Simulation summary

Within PBEsol, the Pt3SSe3Te2(0 1 0) surface (No. 8) (thickness t = 7.8 Å) is found to have a work function Φ of 5.11 eV. Mg8Pt2Bi3 (Cmmm) was studied in r2SCAN, where its DOS within ~0.4 eV of E_F equals 0.284 states/eV per atom. Ni8Pt4Fe3Mn (No. 25) was studied in PBEsol, where its unit-cell edge length a equals 3.635 Å, its b lattice parameter equals 3.640 Å and its c lattice constant equals 14.53 Å. Nitrogen incorporated on the oxygen sublattice (site 1 of 2) in strontium zinc oxide (No. 33) (1 of 16 replaced) was studied in PBEsol (remark: doubtful: it relaxed to a cell whose proportions differ from the given one's by over 8%), where its total spin moment per cell equals 1 Bohr magnetons and its maximum spin magnetic moment on a single atom equals 0.602 Bohr magnetons. Within r²SCAN+D4, SbAsSSe2 (No. 8) is found to have a volume of 25.0 Å3/atom. Within HISS, tantalum incorporated on the titanium sublattice in MoTiHfSi6 (No. 3) (1 of 4 replaced) is found to have a DOS within ~0.4 eV of E_F of 0.205 states/eV per atom. Neutral oxygen at an interstitial site in ordered Cd0.875Zn0.125Se0.625Te0.375 (No. 156) (calculated in a cell of 48 atoms) was studied in HSE06, where its calculated max. energy gap near E_F equals 1.016 eV and its calculated ε(lowest unoccupied) − ε(highest occupied) equals 1.016 eV. Within HSE12s, a (110) film of CuAgYLa (≈8 Å thick, Ag → Cd substitution at the outermost Ag sites) (remark: doubtful) is found to have a DOS within ~0.2 eV of E_F of 0.800 states/eV per atom.